{"compound": "(11-20) CSiW2 surface", "space_group": "P-6m2", "system": "t_film = 5.9 Å", "method": "DFT-PBE", "remark": "doubtful: it includes the strain energy of another functional's geometry", "specific surface energy [J/m^2]": 2.58}
{"compound": "LaPd2Sb2", "space_group": "P4/nmm", "system": "neutral Sb vacancy (4-fold site), 30-atom cell, from the pure elements", "method": "DFT-PBEsol", "formation energy E_f [eV]": 1.43}
{"compound": "CCaFKO3", "space_group": "P-6m2", "system": "neutral potassium vacancy (VK), 28-atom supercell", "method": "DFT-PBE", "remark": "doubtful: the moment doesn't fit the electron count, so bands are partly filled on this k-mesh", "total magnetic moment per cell [μ_B]": 0.778, "maximum atom-resolved spin moment [μ_B]": 0.064}
{"compound": "RuCuAl4", "space_group": "I422", "system": "(100) surface, 6.0 Å film", "method": "DFT (LDA)", "specific surface energy [J/m^2]": 2.06}
{"compound": "2H-NbSe2", "space_group": "P63/mmc", "system": "sheet, 2 layers", "measured": "bulk NbSe2 (2H, P63/mmc): band gap 0 eV (a metal, no gap)", "method": "rev-vdW-DF2", "theoretical energy band gap [eV]": 0.00}
{"compound": "Al2As3In2P", "space_group": "Fmm2", "system": "neutral phosphorus vacancy (VP), 40-atom supercell", "method": "PBE+D3", "theoretical largest energy gap near the Fermi level [eV]": 0.966, "theoretical gap between the highest occupied and lowest unoccupied levels [eV]": 0.000}
{"compound": "BaClPSn", "system": "two-dimensional (2D) nanosheet", "method": "DFT-PBE", "remark": "doubtful", "ionization potential [eV]": 4.88}
{"compound": "Pt2Se3Te", "system": "neutral tellurium antisite on the platinum site (TePt) (next to 6 Se) in a sheet, 24-atom supercell", "method": "DFT-PBEsol", "out-of-plane distance between the outermost atoms [Å]": 7.976, "mean outward displacement of first-shell atoms from the defect site [Å]": 0.266, "maximum atomic displacement in the host lattice [Å]": 0.388}
{"compound": "RbMgH3", "space_group": "Pm-3m", "system": "neutral H vacancy, 40-atom cell", "method": "PBEsol+D3(BJ)", "remark": "doubtful: a missing or small moment may come from starting with too little spin, or none", "theoretical largest energy gap near the Fermi level [eV]": 2.004, "theoretical gap between the highest occupied and lowest unoccupied levels [eV]": 0.000}
{"compound": "Cu2GaInO4", "space_group": "P-3m1", "system": "neutral indium vacancy (VIn), 32-atom supercell", "method": "DFT-PBE", "mean outward displacement of first-shell atoms from the defect site [Å]": 0.129, "maximum atomic displacement in the host lattice [Å]": 0.221}
{"compound": "SnCd2Te3", "space_group": "I4/mmm", "method": "DFT-PBE", "N(E) within ~0.2 eV of EF [states/eV per atom]": 0.279}
{"compound": "Co3Ge2Se2", "space_group": "R-3m", "method": "PET-OMat-S (machine-learned potential)", "formation energy [eV/atom]": -0.10}
{"compound": "Mg2Cd3HgTe6", "space_group": "C2", "method": "PBE+D3", "mh* (harmonic average over directions) [m0]": 0.227, "E_mix (ref. MgHg2Te3 and MgCd2Te3, both I-4m2) [meV/atom]": -0.241}
{"compound": "PdNiGe2", "space_group": "Pmn21", "system": "(100) surface, 5.3 Å film", "method": "DFT-PBEsol", "workfunction [eV]": 4.45}
{"compound": "Co3NiSi8", "space_group": "Pmmm", "system": "neutral silicon self-interstitial (Si_i), 24-site supercell, all Δμ = 0 relative to the elemental phases", "method": "RPBE", "remark": "doubtful: it includes the strain energy of another functional's geometry", "formation energy E_f [eV]": 3.53}
{"compound": "CHfNZr", "space_group": "P3m1", "system": "molybdenum atom occupying a hafnium lattice site (MoHf), 1 in every 9 substituted", "method": "revTPSS", "N(E) within ~0.4 eV of EF [states/eV per atom]": 0.314}